{"compound": "bare monoclinic HfO2(-111)", "system": "F atom (bonded to C, and to Hf of the surface) of intact adsorbed hexafluorobutadiene, coverage 0.76 per nm²", "method": "r2SCAN ΔSCF on r2SCAN+rVV10 geometries", "remark": "not checked against measurements; at best metastable, as a reacted form is lower", "core-level F 1s binding-energy shift (relative to F bonded to C in gaseous C4F6, 1.31 Å from its heavy neighbour) [eV]": -3.10, "initial-state part of the F 1s shift (relative to F bonded to C in gaseous C4F6, 1.31 Å from its heavy neighbour) [eV]": -1.17, "final-state (screening) part of the F 1s shift (relative to F bonded to C in gaseous C4F6, 1.31 Å from its heavy neighbour) [eV]": -1.93}
{"compound": "O-adsorbed Ir(111) (θ = 15.7 O/nm², initially adsorbate-free surface)", "system": "removal of one surface atom as IrO3(g), surface area of 0.76 nm² per cell", "method": "RPBE//r2SCAN+rVV10", "remark": "not checked against measurements; a rebuilt layer, which a real surface needn't reach; an upper bound", "removal energy (at the easiest site found, with any ligands taken from the surface) [eV]": 0.62}
{"compound": "diamond-cubic Ge", "space_group": "Fd-3m", "system": "Hg on Ge's site, at the measured lattice, charge -1, spin 1/2, about Cs symmetry", "method": "DD-PBE0 on HSE06 geometries", "remark": "probably depends on the cell's size; sensitive to the k-mesh", "net spin on all the Ge atoms [electrons]": 0.92, "net spin on all the Hg atoms [electrons]": 0.08}
{"compound": "a Si dangling bond (backed by two Si and one O) near the interface of HfO2 on Si(001)", "system": "0.4 Å into the Si from interface 1, the upper (001) face of Si against HfO2, total charge 0, reaction: Si-H + NH3 → Si-NH2 + H2", "method": "r2SCAN+rVV10", "remark": "one path at one site in one model; the products have a lower arrangement; not checked against measurements", "reverse barrier [eV]": 1.54, "reaction energy (final less initial state) [eV]": -0.07}
{"compound": "Ga₁/h-BN monolayer (single adatom)", "method": "r2SCAN+rVV10", "distance to the nearest N atom (at the easiest hop's saddle) [Å]": 2.91, "height above the clean surface's outermost atom (at the easiest hop's saddle) [Å]": 2.80, "Bader charge (at the easiest hop's saddle) [e]": 0.05, "magnitude of its Hirshfeld spin moment (at the easiest hop's saddle) [μB]": 0.79}
{"compound": "the reaction RhCp(CO)2* → Rh(CO)2* + (Cp)* on Rh(111)", "method": "harmonic transition-state theory on optB88-vdW//rev-vdW-DF2", "remark": "the same calculation in rev-vdW-DF2 missed its lab check on barriers; a ligand is bound by another atom than usual; it probably has a faster way to split; DFT didn't follow the whole path", "log10 of the backward rate constant in s⁻¹ (300 °C, per site at unit coverages)": 3.9}
{"compound": "F on O's site in amorphous Ga-Zn oxide (Ga:Zn = 2:1)", "system": "at an O site originally bonded to Ga at 1.81 Å, Ga at 1.88 Å, Zn at 1.99 Å", "method": "HSE06", "remark": "a learned potential made the glass; not checked against measurements; one site in one model; includes a lasting rearrangement of the glass", "Fermi level, counted upwards from the conduction band minimum, at which the ion takes two electrons and parts into a neutral O vacancy and a distant ion (charge +1) [eV]": -0.04}
{"compound": "SiH3 adsorbed on Ru(0001) precovered with 3.1 Me-amd per nm²", "system": "1.59 nm² cell, Me-amd: N,N'-dimethylacetamidinate", "method": "RPBE//rev-vdW-DF2", "remark": "the same calculation in rev-vdW-DF2 missed its lab check on clean surfaces; the clean surface's cell may differ in width", "change in adsorption energy from the clean surface (positive if weaker) [eV]": 0.94}
{"compound": "amorphous In-Ga oxide (In:Ga = 2:1)", "system": "In atom (with a share of the trapped electrons; neighbours O at 2.09, 2.11, 2.14 and 2.45 Å; nearest metal In at 2.81 Å; 3.11 Å from the defect) at interstitial H (charge -1; as a hydroxyl; nearest metals Ga at 2.4 Å, In at 2.6 Å, Ga at 2.8 Å, In at 3.0 Å and In at 3.1 Å)", "method": "LAK on r2SCAN geometries", "remark": "such values missed their lab check, which had only other elements; a learned potential made the glass; metals trap two of the electrons, and in HSE06 such forms are almost never as stable as charge +1", "quadrupole coupling C_Q of ¹¹⁵In [MHz]": -195, "field-gradient asymmetry η": 0.87}
{"compound": "Al/Ru-terminated RuAl(110) slab with Nb substituted for one of its top-layer Ru atoms", "method": "rev-vdW-DF2", "remark": "this method missed its lab check on pure metals", "substitution energy (Nb taken from solid Nb, Ru returned to solid Ru) [eV]": -0.04, "segregation energy (from the like site 4.2 Å deep, negative if this site is favored) [eV]": -0.60}
{"compound": "amorphous SiO2 with 4.1 Si-CH3 per nm²", "system": "C atom (in C11H20O2; bonded to 4 C; one of 2 alike) of reacted 2,2,6,6-tetramethyl-3,5-heptanedione (enol) (turned into C12H23O2 (with CH3 from the slab, on Si)), coverage 0.34 per nm²", "method": "PBEsol ΔSCF on r2SCAN+rVV10 geometries", "remark": "not checked against measurements; one small patch, and a learned potential made the glass; other products may be lower", "core-level C 1s binding-energy shift (relative to C bonded to 4 C in gaseous Hthd, a mean over 2 such atoms) [eV]": -1.15}
{"compound": "rutile TiO2, clean (110) surface", "system": "ordered monolayer of the phosphonic acid C4H11O3P (R-PO(OH)2 → RPO3H* + H*, R = butyl, H* on a surface anion)", "method": "r2SCAN+rVV10 on rev-vdW-DF2 geometries", "remark": "not checked against measurements; sensitive to the slab's thickness; a small difference, which magnifies errors; at one density or more, not every molecule is bonded to the surface; at one density or more, protons moved, so the layer isn't quite the equation's product", "reaction energy per added molecule (on going from 3.49 to 5.23 per nm², negative if favourable) [eV]": -1.3}